Computed values

Formula	Symmetry	Method	ΔH$_{f}$ [eV/atom]
U$_{4}$CPS$_{2}$	R$\bar{3}$m, No. 166	r2SCAN	-1.3